Calculated properties

Crystal	System	Theory	Remark	Result
the (-131) twin boundary in monoclinic HfO2	-	HSE	not checked against measurements	ideal work of separation 2.39 J/m²
H-saturated Si(100)-2×1 (two H per dimer, one on each Si)	gain peak (mostly the Si-H stretch of SiH bonded to three Si) in the infrared difference spectrum (after less before, reacting groups only, field normal to the surface, 20 cm-1 line width) of the step Si-H* + MoO2Cl2 → Si-MoO2Cl* + HCl, 1.2 nm² per periodic cell	r²SCAN+rVV10	not checked against measurements; this method's intensities are noisy on Si and Ge, and weak ones by twofold or more; the product may have lower forms	height-matched single-line IR intensity gained per simulation cell 8.0 km/mol